Simulation summary

When the reaction O-H* + Hf(MeCp)2Me2 → O-Hf(MeCp)Me2* + MeCpH (Hf(MeCp)2Me2 = dimethylbis(methylcyclopentadienyl)hafnium) on amorphous HfO2 with 6.7 OH per nm² (1.19 nm² cell, gas at 10 Pa) is calculated with transition-state theory on r2SCAN+rVV10 (remark: this method missed its lab check on sticking probabilities; a lower path may exist; crowded by its periodic images; one patch of a glass that a learned potential made; with estimated vibrations), the log10 of the site-normalised net rate (s⁻¹) at 150 °C, parallel reactions not considered is -3.8, the log10 of the site-normalised net rate (s⁻¹) at 250 °C, parallel reactions not considered is -2.3, the log10 of the site-normalised net rate (s⁻¹) at 350 °C, parallel reactions not considered is -2.4 and the log10 of the site-normalised net rate (s⁻¹) at 450 °C, parallel reactions not considered is -2.4.
We ran transition-state theory on optB88-vdW//r2SCAN+rVV10 on the reaction O-H* + MoO2Cl2 → O-MoO2Cl* + HCl at a full inhibitor layer of butanoic acid (bound by nPrCOOH + OH* → C4H7O2* + H2O; 3.4 per nm²), less one molecule per cell, on amorphous SiO2 with 4.1 OH per 100 Å² of surface (1.45 nm² slab cell, gas phase at 10 Pa) (remark: not checked against measurements; one patch of a glass that a learned potential made; the slab has a lower form; with estimated vibrations) and found that its log10 of the site-normalised net rate (s⁻¹) at 250 °C, parallel reactions not considered is 2.6, its log10 of the site-normalised net rate (s⁻¹) at 400 °C, parallel reactions not considered is 1.8 and its log10 of the site-normalised net rate (s⁻¹) at 550 °C, parallel reactions not considered is 1.4.
We ran transition-state theory on rev-vdW-DF2//r2SCAN+rVV10 on the reaction HfCl4 → HfCl3* + Cl* at a full inhibitor layer of benzenethiol (bound by PhSH → C6H5* + S* + ½ H2; 1.9 per nm²) on bare Ru(0001) (1.57 nm² cell, gas at 10 Pa) (remark: not checked against measurements; a higher saddle may lie on the way; from a constrained structure, not a true saddle; the inhibitors move aside, over an unknown barrier; the product can fall back, so it assumes a further step that takes 1 s; with estimated vibrations) and found that its log10 of the site-normalised net rate (s⁻¹) at 150 °C, parallel reactions not considered is -8.4, its log10 of the site-normalised net rate (s⁻¹) at 250 °C, parallel reactions not considered is -9.3 and its log10 of the site-normalised net rate (s⁻¹) at 350 °C, parallel reactions not considered is -9.9.
When the reaction Mo(CO)6 → Mo(CO)5* + CO* at a full inhibitor layer of ethanethiol (bound by EtSH → C2H5S* + ½ H2; 6.1 per nm²), less one molecule per cell, on pristine W(110) (1.48 nm² slab cell, gas phase at 10 Pa) is calculated with transition-state theory on r2SCAN+rVV10 (remark: not checked against measurements; from a constrained structure, not a true saddle; other bonds change too; the inhibitors move aside, over an unknown barrier; the top may be a constrained point on the way into the layer; with estimated vibrations), the log10 of the site-normalised net rate (s⁻¹) at 150 °C, parallel reactions not considered is 1.3, the log10 of the site-normalised net rate (s⁻¹) at 250 °C, parallel reactions not considered is 1.0 and the log10 of the site-normalised net rate (s⁻¹) at 350 °C, parallel reactions not considered is 0.8.